crystal & symmetry & case & method & remark & result \\
\hline
cleavage of cyclo[C(CH$_{3}$)(SiCl$_{3}$)CHCHCHCH]* to cyclo[C(CH$_{3}$)(SiCl$_{2}$)CHCHCHCH]* + Cl* on HfSi(210), Si termination, with axis lengths b < c < a & - & - & RPBE//rev-vdW-DF2 & not checked against measurements & reaction energy E$_{rxn}$, non-interacting separate adsorbates -1.54 eV \\
outward diffusion of S at the Si-terminated MnP-type RhSi(011) surface & - & axes b < a < c, 1.3 S atoms/nm², from its most stable site up to 2.15 Å deep to that on the surface & r2SCAN+rVV10 on rescaled rev-vdW-DF2 geometries & not checked against measurements; metastable, as a structure with a displaced host atom lies over 1 eV lower; the saddle leads to a state with a displaced host atom; not the effective barrier, as the route passes a lower minimum that would trap the atom & E$_{TS}$ − E$_{IS}$ without zero-point energy 0.15 eV \\
gas-phase abstraction reaction of O atoms with AlH(CH$_{3}$)$_{2}$ to give AlH(CH$_{2}$)(CH$_{3}$) and OH & - & - & PBE0-D3(BJ)//ωB97X-D3(BJ) & the same calculation in ωB97M-V missed its lab check on activation energies; the saddle lies below the separated products & ΔH‡ (298 K, triplet path, vs. separated reactants) -118.3 kJ mol⁻¹ \\
a perfect crystal of L12 Al3Sc & - & pulled normal to (111) at 0 K with the lateral lattice held and no shear, in its smallest cell, which allows no slip, tension positive & DFT-r2SCAN & - & axial stress at an applied strain of 0% 0.0 GPa; axial stress at an applied strain of 3% 5.3 GPa; axial stress at an applied strain of 6% 9.4 GPa; axial stress at an applied strain of 9% 12.3 GPa; axial stress at an applied strain of 12% 14.2 GPa; axial stress at an applied strain of 15% 15.5 GPa \\
cubic CoAl & Pm-3m, cubic & Br bound to the Co vacancy, 8 Al and 6 Co around the bromine atom & DFT-r2SCAN & run without spin, though r2SCAN would give the crystal moments & Br vibrational energy ħω (lowest of three modes, frozen host lattice) 19 meV; Br LVM energy (middle of 3 modes, fixed host) 19 meV; energy of the highest of the three local vibrational modes of Br in a frozen host lattice 19 meV \\
pristine (010) facet of Pnma NiSi (smallest lattice constant b) & - & Cl atom (bonded to Si, and to Ni of the surface) of intact adsorbed SiCl2, surface concentration Γ = 0.89 nm⁻² & r2SCAN on r2SCAN+rVV10 geometries & the thin slab distorts; the surface is metastable, as it has a lower form; at best metastable, as a reacted form is lower & Q$_{Bader}$ of Cl (ground state) -0.71 e; atoms-in-molecules (AIM) charge on Cl with the core vacancy present and its charge counted -0.09 e; Bader electron gain ΔN of the adsorbate in response to core ionization (overestimates the transferred charge) 0.80 \\
fluorine interstitial at the coincident-site interface joining Al$_{3}$Sc(111) to the N-terminated WC-type TaN(0001) face & - & A = 0.87 nm² per solute, coincidence lattice of 1:4 surface meshes, azimuthal rotation 0°, TaN strained by -1.6% and -1.6% & RPBE & not checked against measurements; an idealized interface, with no sites tried inside the TaN & E$_{seg}$ at the most stable site, relative to a bulk Al$_{3}$Sc interstitial site (negative = bound) -0.89 eV \\
H interstitial near the interface between HfO$_{2}$ and Ga-terminated GaAs(001) & - & 2.5 Å into the GaAs from interface 2, the lower cation-terminated (001) face of GaAs against HfO2, bonded to 1 As at charge +1, bonded to 1 Ga at charge -1 & DFT-HSE06 & one site in one model; a metastable level; its depth differs with its charge; this method missed its lab check; includes rebonding & optical (vertical) defect level for charge 0 → -1, referenced to the valence band edge of GaAs 1.78 eV; lattice relaxation energy following the vertical 0 → -1 transition 1.08 eV; ΔQ = (Σ m$_{i}$ ΔR_i²)^½ between charge states 0 and -1 10.1 amu^½ Å \\
cubic Y$_{2}$O$_{3}$ & - & pair made of a hafnium-for-yttrium substitution and the oxygen self-interstitial (Hf$_{Y}$–O$_{i}$), charge 0, spin 1/2, on the Y site with 6 O at a mean 2.28 Å, about C1 symmetry, nucleus: Y with 7 O at 2.24 to 2.49 Å, 2.29 Å from the atom with the most spin & DFT-HSE06 & this charge is never the stable one; the isotropic part lacks core polarization & isotropic HFCC of ⁸⁹Y 7.82 MHz; anisotropic ⁸⁹Y hyperfine parameter b (A∥ = a + 2b) -0.67 MHz \\
a Si vacancy with added 2 H near the interface of HfO2/SiO2 on Si(001) & - & 3.0 Å into the Si from interface 1, the upper (001) face of Si against SiO2 & TASK & one site in one model; the same calculation in HSE06 missed its lab check & ε(0/-1) − E$_{VBM}$, Si 0.88 eV \\
rearranged form of bare monoclinic HfO2(001), then modified (O replaced by 2 Cl: 5.7 per nm²) & - & recoil ejection of HfCl4 from the surface, kick along the outward normal to the group HfCl4 as a whole with ligands that it shared with its neighbours, which has 1 Hf-O and 2 Cl-Hf bonds to the surface and whose Hf lies 1.98 Å below the highest atom, 1.06 nm² cell at 0 K, one trajectory after a recoil of 3.703 eV & r2SCAN molecular dynamics & may be off, as the trajectory didn't conserve energy well & ΔPE at 38.04 fs 0.90 eV; ΔPE at 83.04 fs 1.78 eV; ΔPE at 152.04 fs 2.45 eV; ΔPE at 233.04 fs 2.54 eV; ΔPE at 320.03 fs 2.67 eV; ΔPE at 407.03 fs 2.78 eV \\
non-crystalline ZrO$_{2}$ & - & reaction Zr-O + CH3OH → Zr-OCH3 + H-O of one molecule with one Zr-O bond, bond selected as typical, Zr–O distance 2.05 Å, first shell of 6 O for the attacked Zr and 3 Zr for the leaving O, Zr–O–Zr angles involving the bond 99°, 125° & rev-vdW-DF2 on r2SCAN+rVV10 geometries & the same calculation in r2SCAN+rVV10 missed its lab check on reaction energies; a learned potential made the glass; other bonds change too; the search is unsure in glasses with a metal; the molecule splits at another bond first & reaction energy relative to the gas-phase molecule and the pristine glass (negative = exothermic) 2.43 eV \\
the aqueous half-reaction [TiOF3(OH)]²⁻ + H⁺ + e⁻ ⇌ [TiF3(OH)2]²⁻ & - & - & r2SCAN-D4/SMD//B3LYP-D4 with 12 explicit outer waters & the method's mean absolute error on like measurements is 0.30 V & standard reduction potential on the SHE scale -1.16 V \\
hexagonal Ta$_{5}$N$_{6}$ & P6$_{3}$/mcm, hexagonal & interstitial manganese (Mn$_{i}$) & RPBE on r2SCAN geometries & not checked against measurements; a structure wasn't relaxed in its final electronic state; the lone guest isn't fully relaxed & heat of solution of Mn from bulk manganese 2.17 eV \\
Ge(100)-(2×1), with one H on each dimer atom & - & etch step (*Ge)2(*GeH)Ge(OH) + HF(g) → (*Ge)2GeF(OH) + *GeH2 (HF breaking the Ge-Ge dimer bond), 1.28 nm² cell & transition-state theory on rev-vdW-DF2//r2SCAN+rVV10 & r2SCAN+rVV10 missed its lab check on barriers & log10 of the forward rate per vacant site (s⁻¹) from the gas at a reactant partial pressure of 1 Torr and 25 °C -9.5; log10 of the forward rate per vacant site (s⁻¹) from the gas at a reactant partial pressure of 1 Torr and 250 °C -4.2; log10 of the forward rate per vacant site (s⁻¹) from the gas at a reactant partial pressure of 1 Torr and 600 °C -1.3; log10 of the rate constant in s⁻¹ for reaction from the adsorbed state at 25 °C -9.4; log10 of the rate constant in s⁻¹ for reaction from the adsorbed state at 250 °C 0.2; log10 of the rate constant in s⁻¹ for reaction from the adsorbed state at 600 °C 5.3 \\
lone C atom on a single substrate-free layer of pristine 2D h-BN & - & - & RPBE-D3(0) on r2SCAN+rVV10 geometries & r2SCAN+rVV10 missed the one such barrier measured; bonds of the sheet break open; partly strain, at r2SCAN+rVV10's lattice constant & energy of the penetration transition state with respect to the isolated atom 0.51 eV \\
metathesis reaction WH(O)Cl$_{3}$ + AlH$_{3}$ → WH$_{2}$(O)Cl$_{2}$ + AlH$_{2}$Cl in the gas phase & - & - & ωB97X-D3(BJ) & - & length of the newly formed W–H bond in the first product 1.68 Å; W–H Mayer bond order in the first product (new bond) 0.92; partial atomic charge (Hirshfeld) on W in product 1 0.60 e; distance between the newly bonded Al and Cl atoms in the second product 2.10 Å; BO_Mayer(Al–Cl) of the new bond in product 2 1.18; q(Al) (Hirshfeld, second product) 0.52 e \\
amorphous oxide with a metal composition of In:Ga:Zn = 2:1:3 & - & O atom (bonded to 2 In and 1 Zn; 3.60 Å from the defect) at interstitial H (charge +1; as a hydroxyl; nearest metals In at 2.5 Å, In at 2.7 Å, In at 2.8 Å, Zn at 2.9 Å and Zn at 3.1 Å) & HSE06 on r2SCAN geometries & such values missed their lab check; a learned potential made the glass & nuclear quadrupole coupling constant C_Q of ¹⁷O 4.75 MHz \\
AbbA BcA-stacked HfSSe/GaSe heterobilayer with HfSSe on top (Se-Hf-S from the bottom) & - & site order bottom to top, uppercase = anion, coherently strained layers & HSE06 on r2SCAN+rVV10 geometries & not checked against measurements & valence band edge E$_{v}$ relative to the upper vacuum level (at fractional position 0.17 along the line from Γ to K) -6.193 eV; layer-resolved VBM weight (layer 1, numbered bottom to top) 85 %; layer-resolved VBM weight (layer 2, numbered bottom to top) 15 %; M-point conduction-band minimum (CBM) measured from the upper-surface vacuum level -4.765 eV; share of the CBM partial charge density in layer 1 from the bottom 0.00 %; share of the CBM partial charge density in layer 2 from the bottom 100 % \\
amorphous gallium-zinc oxide (5:1 Ga:Zn) & - & O atom (neighbours Ga at 1.87 Å (which has 4 O), Ga at 1.96 Å (5 O), Ga at 2.00 Å (4 O), Ga at 2.25 Å (5 O); 2.92 Å from the defect) at an O vacancy (charge +2; the missing O was bonded to 3 Ga; nearest metals Ga at 2.3 Å, Ga at 2.3 Å, Ga at 2.9 Å, Ga at 3.0 Å and Zn at 3.3 Å) & LAK ΔSCF on r2SCAN geometries & not checked against measurements; a learned potential made the glass; includes a lasting rearrangement of the glass; without the cell's charged background, about 0.2 eV higher per unit of positive charge & O 1s core-level binding energy shift relative to the O average in the defect-free film 0.77 eV \\
an O vacancy near the interface of amorphous SiO2 on amorphous InGaZnO4 (model 2) & - & 1.7 Å into the amorphous SiO2 from interface 1 & HISS & one site in one model; one charge is only metastable; includes a wider rearrangement of the stack; the same calculation in HSE06 missed its lab check & Fermi level above the amorphous InGaZnO$_{4}$ VBM at which charge states 0 and -1 have equal formation energy 4.48 eV \\
trigonal Ta$_{2}$N & P-31m, trigonal & Zr impurity, chemical potentials bounded by the elemental phases or spontaneous vacancy formation, competing compounds not considered & DFT-r2SCAN & this method missed its lab check & equilibrium E$_{a}$ for Ta-vacancy-assisted diffusion from the ground-state site, Ta-rich 6.17 eV; equilibrium activation energy Q for diffusion via Ta vacancies in the N-rich limit, measured from its lowest-energy site 4.63 eV \\
pristine Ir(111) & - & O atom (in CH2O; bonded to C, and to 2 Ir of the surface) of the adsorbed product of the step OMe* → H2C=O* + H* (earlier: OMe is adsorbed alone), surface concentration Γ = 0.98 nm⁻² & RPBE ΔSCF on r2SCAN+rVV10 geometries & the product may have lower forms & E$_{B}$(O 1s) (E$_{F}$ = 0, calibrated to one experimental line) 530.60 eV \\
AlH2(iPr-amd) adsorbed on Al/Cu-terminated η2-CuAl(001) (axes b < c < a) & - & iPr-amd: N,N'-diisopropylacetamidinate & detailed balance with unit sticking on r2SCAN+rVV10//rev-vdW-DF2 & the same calculation in rev-vdW-DF2 missed its lab check on binding energies & lg(k$_{des}$/s⁻¹) at T = 200 °C -6.2; lg(k$_{des}$/s⁻¹) at T = 300 °C -1.7; lg(k$_{des}$/s⁻¹) at T = 400 °C 1.5 \\
amorphous In-Ga-Zn oxide (In:Ga:Zn = 10:1:1) & - & In atom (bonded to 5 O; 2.58 Å from the defect) at an O vacancy (charge +2; the missing O was bonded to 2 In and 1 Zn; nearest metals In at 2.4 Å, Zn at 2.5 Å, In at 2.6 Å, In at 3.3 Å and In at 3.6 Å) & HSE06 on r2SCAN geometries & such values missed their lab check, which had only other elements; a learned potential made the glass; the structure isn't a minimum in HSE06; includes a lasting rearrangement of the glass & indium-115 quadrupolar coupling C_Q 239 MHz \\
oxygen vacancy close to the interface between SiO$_{2}$ and the polar faces of 4H-SiC (model 3) & - & 5.6 Å into the amorphous SiO2 from interface 1, the Si face, (0001), of 4H-SiC against SiO2, total charge 0, reaction: Si-Si + H2 → Si-H + H-Si & DFT-r2SCAN & one path at one site in one model; may include a change elsewhere in the stack; not checked against measurements & initial-state energy, E$_{IS}$, with the lone neutral site and H$_{2}$ in the gas phase as the energy zero -0.02 eV; relative energy of the transition state (zero: separated neutral site and H$_{2}$ gas molecule) 1.91 eV; energy of the final state with respect to the neutral site plus free H$_{2}$ -1.42 eV \\
c-Si & - & pair made of a gold substitutional and interstitial chromium (Au$_{Si}$–Cr$_{i}$), charge +1, spin 1, about C3v symmetry, nucleus: Si with 4 Si at 2.35 to 2.36 Å, 8.21 Å from the atom with the most spin, mean of 3 alike & r2SCAN on HSE06 geometries & may be spin-contaminated & Voronoi atomic spin population ρ -0.029 electrons \\
clean θ-TaN(0001) slab terminated in Ta & - & ordered monolayer of the phosphonic acid C18H39O3P (R-PO(OH)2 → RPO3H* + ½ H2, R = octadecyl), coverage 3.36 molecules nm⁻², 1 per surface cell & rev-vdW-DF2 & a packing that reacted further is lower, so the layer may not last & number of gauche defects in the tails 0 per cell; average number of molecule–surface bonds 3 per molecule; mean bond length between adsorbate O and surface Ta 2.27 Å \\
bare Mo(110) surface & - & band of the bend of NH bonded to C and two Mo (mixed with the bend of CH bonded to two C and Mo; the 3rd highest in wavenumber of 3 such; one mode per cell) at the reacting site after the step aniline → NHPh* + H* (aniline dissociates at a bond to H), A$_{cell}$ = 1.1 nm² & rev-vdW-DF2 & such values missed their lab check in r2SCAN+rVV10; the product may have lower forms & harmonic vibrational wavenumber ν̃ 704 cm-1 \\
CH$_{2}$OH on the TMM-covered Ru(0001) surface (2.9 TMM nm⁻²) & - & 1.02 nm² cell, tmm: trimethylenemethane & rev-vdW-DF2 & this method missed its lab check on clean surfaces & E$_{form}$ (ref. CH$_{4}$(g), H$_{2}$O(g), H$_{2}$(g)) 1.53 eV; shift in adsorption energy vs. the clean surface (positive if weaker) 0.75 eV \\
a-Si:H with C_H = 10 at.% (simulation cell: H$_{12}$Si$_{108}$) & - & reaction Si-H + CH3OH → Si-OCH3 + H2 of one molecule with one Si-H bond, at one 1.5 Å bond picked as typical, with the attacked Si bonded to H at 1.50, Si at 2.33, Si at 2.35 and Si at 2.48 Å, and the leaving H to 1 Si, with the molecule beside it, before it reacts & r2SCAN+rVV10 & a learned potential made the glass & leaving-group distance d(Si–H_lg) at the attacked Si 1.50 Å; Si···O separation of the attacked centre and the guest molecule's O 5.30 Å; r(O_mol···H_transferred) 0.97 Å; H···H separation (leaving atom to transferred atom) 4.93 Å \\
AlH(CH$_{3}$)$_{2}$Cl* → AlH(CH$_{3}$)Cl* + CH$_{3}$* on the Al/Cu-terminated θ-CuAl$_{2}$(101) surface & - & - & rev-vdW-DF2 & this method missed its lab check; a bond is so stretched that an adsorbate may be little more than its pieces; the barrier may be far too high, as the path may not begin at the reactant's lowest pose & E$_{a}$ from the adsorbed reactant 0.80 eV \\